DFT results

- amorphous InGaZnO4 (cooled at 3 K/ps), O atom (bonded to 1 In and 3 Zn at 1.96 to 2.20 Å), defect-free, quenched sample 7: DFT (r2SCAN) (remark: such values missed their lab check; a learned potential made the glass) quadrupole coupling C_Q of ¹⁷O -2.04 MHz, field-gradient asymmetry η 0.25